## In2Sb2STe5, nanosheet, keeping the Bi2Sb2STe5 lattice
rev-vdW-DF2 results
remark: doubtful
workfunction: 5.16 eV